Computed values

Calculations on an O atom (neighbours Ga at 1.91 Å (which has 4 O), Zn at 1.92 Å (4 O), Zn at 1.98 Å (4 O), Zn at 2.17 Å (4 O); 3.84 Å from the defect) at an O vacancy (charge 0; the missing O was bonded to 2 Ga and 1 Zn; nearest metals Ga at 1.5 Å, Ga at 1.7 Å, Ga at 3.5 Å, Ga at 3.6 Å and Zn at 3.6 Å) in amorphous GaZnO_x (Ga/Zn = 1/1) (1 eV line broadening, absolute energy scale set by the measured peak of ZnO) with r2SCAN with a full core hole (remark: not checked against measurements; a learned potential made the glass; includes a lasting rearrangement of the glass) yield a maximum cross-section σ_max of the 1st of 2 O K-edge absorption peaks of 1.10 Mb and an O K-edge absorption cross section at the 2nd of 2 peaks of 0.39 Mb. Calculations on an O atom (neighbours Zn at 2.01 Å (which has 4 O), Zn at 2.05 Å (4 O), Zn at 2.05 Å (4 O), In at 2.19 Å (6 O)) in amorphous InGaZnO4 (cooled at 270 K/ps) (defect-free, quenched sample 5, 1 eV broadening, energy scale calibrated to ZnO's measured peak) with LAK with a full core hole on r2SCAN geometries (remark: not checked against measurements; a learned potential made the glass) yield a maximum cross-section σ_max of the 1st of 4 O K-edge absorption peaks of 0.83 Mb, an O K-edge absorption cross section at the 2nd of 4 peaks of 0.80 Mb, an O K-edge NEXAFS cross section at the 3rd of 4 maxima of 0.52 Mb and a maximum cross-section of the 4th of 4 peaks in the O K-edge absorption spectrum of 0.38 Mb. Calculations on an O atom (neighbours Ga at 1.93 Å (which has 4 O), In at 2.16 Å (6 O), In at 2.18 Å (5 O), In at 2.41 Å (6 O)) in amorphous phase of In-Ga-Zn-O with 2:3:1 cation stoichiometry (defect-free, melt-quenched sample 2, broadened by 1 eV, energy scale aligned to the experimental peak of ZnO) with LAK with a full core hole on r2SCAN geometries (remark: not checked against measurements; a learned potential made the glass) yield a maximum cross-section σ_max of the 1st of 2 O K-edge absorption peaks of 1.23 Mb and an O K-edge absorption cross section at the 2nd of 2 peaks of 0.70 Mb. Calculations on an O atom (neighbours Zn at 1.95 Å (which has 4 O), Zn at 1.99 Å (4 O), Zn at 1.99 Å (4 O), Zn at 2.05 Å (5 O)) in amorphous InZnO_x (In/Zn = 1/5) (defect-free, melt-quenched sample 5, broadened by 1 eV, energy scale aligned to the experimental peak of ZnO) with r2SCAN with a full core hole (remark: not checked against measurements; a learned potential made the glass) yield a maximum cross-section σ_max of the 1st of 3 O K-edge absorption peaks of 1.15 Mb, an O K-edge absorption cross section at the 2nd of 3 peaks of 0.75 Mb and an O K-edge NEXAFS cross section at the 3rd of 3 maxima of 0.49 Mb. With r2SCAN with half a core hole, we obtain for an O atom (of a hydroxyl; neighbours Zn at 1.96 Å (which has 4 O), Zn at 2.06 Å (4 O), In at 2.22 Å (6 O); H at 0.984 Å; 0.98 Å from the defect) at interstitial H (charge +1; as a hydroxyl; nearest metals Zn at 2.4 Å, Zn at 2.4 Å, In at 2.7 Å, In at 2.9 Å and Ga at 3.0 Å) in amorphous phase of In-Ga-Zn-O with 3:1:1 cation stoichiometry (1 eV line broadening, absolute energy scale set by the measured peak of ZnO) (remark: not checked against measurements; a learned potential made the glass) a maximum cross-section σ_max of the 1st of 2 O K-edge absorption peaks of 1.54 Mb and an O K-edge absorption cross section at the 2nd of 2 peaks of 0.59 Mb. Calculations on an O atom (neighbours Ga at 1.87 Å (which has 5 O), In at 2.17 Å (6 O), In at 2.28 Å (6 O), In at 2.41 Å (6 O)) in amorphous InGaO_x (In/Ga = 2/1) (defect-free, melt-quenched sample 8, broadened by 1 eV, energy scale aligned to the experimental peak of ZnO) with LAK with a full core hole on r2SCAN geometries (remark: not checked against measurements; a learned potential made the glass) yield a maximum cross-section σ_max of the 1st of 2 O K-edge absorption peaks of 1.58 Mb and an O K-edge absorption cross section at the 2nd of 2 peaks of 0.69 Mb. With r2SCAN with a full core hole, we obtain for an O atom (neighbours Ga at 1.81 Å (which has 4 O), Ga at 1.83 Å (4 O), Zn at 2.04 Å (5 O)) in amorphous GaZnO_x (Ga/Zn = 2/1) (defect-free, melt-quenched sample 7, broadened by 1 eV, energy scale aligned to the experimental peak of ZnO) (remark: not checked against measurements; a learned potential made the glass) a maximum cross-section σ_max of the 1st of 3 O K-edge absorption peaks of 0.97 Mb, an O K-edge absorption cross section at the 2nd of 3 peaks of 0.96 Mb and an O K-edge NEXAFS cross section at the 3rd of 3 maxima of 0.37 Mb.